r2SCAN meta-GGA run on symmetric (221)[1-10] tilt GB (Σ = 9) in CsCl-type NiAl decorated with B interstitials, solute coverage 1.35 atoms/nm² (remark: not checked against measurements; a lower structure may exist) finished: segregation energy from the same sort of site in bulk NiAl (negative if bound) at the most stable site = -1.97 eV